| Formula | Case | Theory | Remark | (+1/−1) defect level below the bottom of the conduction band [eV] |
|---|---|---|---|---|
| chlorine incorporated in place of oxygen in an amorphous InGaZnO4 network quenched at 270 kelvin per picosecond | O site, first coordination shell in the undefected structure: 2 Ga (1.82, 1.84 Å) + 1 In (2.31 Å) | DFT-HSE06 | a learned potential made the glass; not checked against measurements; one site in one model; may include the glass's own relaxation; includes a lasting rearrangement of the glass | -0.22 |